P21/c HfO$_{2}$ with 18.8% of the cations replaced by Tb, charge-balanced by O vacancies at 4.69% site concentration (fully relaxed, single Hf$_{26}$Tb$_{6}$O$_{61}$ SQS) was studied in r2SCAN+rVV10, where its monoclinic angle equals 98.5 degrees and its volume per cation site equals 35.45 Å³.